DFT results

HfPt₂Se₃Te₃ [P3m1] / DFT-LDA (remark: doubtful: it includes the strain energy of another functional's geometry) / energy of formation -0.51 eV per atom
wurtzite BeS [P63mc] / TASK / calculated smallest direct gap 6.452 eV
Al₄P₂AsSb [R3m] / DFT (PBEsol) / volume 23.1 Å³ per atom
Pb2CdTeO6 [Fm-3m] / r2SCAN0 / calculated band gap 4.74 eV
Ag₂Pd₃Zn [P4/mmm] / SevenNet-0 (machine-learned potential) / elastic constant C44 51.57 GPa / Poisson's ratio (Hill average) 0.398 / longitudinal speed of sound in a polycrystal 3.995 km/s / transverse speed of sound in a polycrystal 1.644 km/s / elastic Debye temperature 219.8 K
KBa2ReO6 [Fm-3m] / SCAN / calculated smallest direct gap 2.302 eV
Au₃Ag₂ [C2/m], under biaxial strain of -1.2% in the (001) plane / EAM (force field) (remark: without LO-TO splitting) / top optical phonon 157 cm⁻¹
ScRh₂Ni [P4/mmm] / BEEF-vdW / elastic Debye temperature 389.1 K
Sn₅S₂Te₃ [Cm], under biaxial strain of -2% in the (001) plane / DFT (PBEsol) / volume 27.3 Å³ per atom
Cu₃PSe₄ [P4̄3m] / DFT (PBEsol) / density of states within about 0.2 eV of the Fermi level 0.325 states/eV per atom / shear modulus (Hill average) 23.58 GPa / Young's modulus (Hill average) 63.90 GPa / elastic constant C11 92.94 GPa / elastic constant C12 63.60 GPa / elastic constant C44 32.42 GPa
RbBrF₂ [R3̄m] / DFT (PBEsol) / volume 27.0 Å³ per atom
Ga₃AlPAs₃ [P3m1], ε_biax = +2% in the (0001) plane, all other strains zero / DFT (PBEsol) / energy relative to the unstrained cell 9.671 meV/atom / mean in-plane stress, positive in tension 3.359 GPa
CsK₂Au₃Br₆ [C2/m] / DFT (PBEsol) / mean electronic relative permittivity 2.521 / long-wavelength refractive index (mean over directions) 1.588
CoNi₅Al₂ [I4/mmm] / MEAM (force field) / transverse speed of sound in a polycrystal 3.580 km/s / elastic Debye temperature 527.2 K
PdSnS2 [R-3m] / PBEsol+DMFT / largest lasting moment of a d shell in the paramagnet 0.131 μB / largest instantaneous moment of a d shell 0.879 μB / mass enhancement of the quasiparticles 1.158
GaAl₂P₂Sb [I4̄m2], under 1 GPa / r2SCAN meta-GGA / volume 22.9 Å³ per atom